Calculated properties

[PET-OMAD-S (machine-learned potential)] GaAlS3 (space group Cc): shear modulus (Hill average) = 25.24 GPa, Young's modulus (Hill average) = 60.22 GPa, Poisson's ratio (Hill average) = 0.193, longitudinal speed of sound in a polycrystal = 4.696 km/s, transverse speed of sound in a polycrystal = 2.897 km/s, elastic Debye temperature = 343.2 K
[DFT (PBEsol)] Ba3In4O9 (barium indium oxide) (space group R32): shear modulus (Hill average) = 42.94 GPa, Young's modulus (Hill average) = 114.6 GPa, elastic constant C11 = 194.7 GPa, elastic constant C12 = 91.27 GPa, elastic constant C13 = 61.50 GPa, elastic constant C33 = 221.7 GPa
[PET-OMat-S (machine-learned potential)] BaAs2 (barium arsenide) (space group P21/m): shear modulus (Hill average) = 18.07 GPa, Young's modulus (Hill average) = 46.39 GPa, Poisson's ratio (Hill average) = 0.284, longitudinal speed of sound in a polycrystal = 3.365 km/s, transverse speed of sound in a polycrystal = 1.849 km/s, elastic Debye temperature = 197.3 K
[DFT (PBEsol)] NiNb2O6 (nickel niobium oxide) (space group C2/m): shear modulus (Hill average) = 44.79 GPa, Young's modulus (Hill average) = 119.3 GPa, largest spin moment on one atom = 1.553 μB, Poisson's ratio (Hill average) = 0.332, longitudinal speed of sound in a polycrystal = 5.787 km/s, transverse speed of sound in a polycrystal = 2.905 km/s
[PET-OMat-S (machine-learned potential)] HfTi5Fe4Ni2 (space group I4/mmm): shear modulus (Hill average) = 56.39 GPa, Young's modulus (Hill average) = 151.4 GPa, highest zone-centre vibration of the computed cell = 294.2 cm⁻¹, energy of mixing from Hf3Fe2Ni and Ti3Fe2Ni in the P4/mmm structure = 19.50 meV/atom, Poisson's ratio (Hill average) = 0.342, longitudinal speed of sound in a polycrystal = 5.518 km/s
[MACE-MPA-0 (machine-learned potential)] TaMoCuPt intermetallic (space group Pmmm): shear modulus (Hill average) = 80.58 GPa, Young's modulus (Hill average) = 218.2 GPa, Poisson's ratio (Hill average) = 0.354, longitudinal speed of sound in a polycrystal = 4.920 km/s, transverse speed of sound in a polycrystal = 2.339 km/s, elastic Debye temperature = 317.0 K
[PET-MAD-S 1.6 (machine-learned potential)] AuRhO2 (gold rhodium oxide) (space group P63/mmc): shear modulus (Hill average) = 57.55 GPa, Young's modulus (Hill average) = 156.5 GPa, elastic constant C11 = 252.9 GPa, elastic constant C12 = 115.2 GPa, elastic constant C13 = 148.7 GPa, elastic constant C33 = 397.6 GPa
[MACE-MPA-0 (machine-learned potential)] NiZn2Al6 intermetallic (space group P-62m): shear modulus (Hill average) = 25.43 GPa, Young's modulus (Hill average) = 68.74 GPa, elastic constant C11 = 131.6 GPa, elastic constant C12 = 58.96 GPa, elastic constant C13 = 68.67 GPa, elastic constant C33 = 74.31 GPa